Simulation summary

LiRuAl₂ intermetallic (Fm3̄m) was studied in PBEsol, where its shear modulus μ equals 65 GPa and its elastic modulus equals 167 GPa.
BaCu2O4 (Cmmm) was studied in r2SCAN, where its shear modulus μ equals 29 GPa and its elastic modulus equals 76 GPa.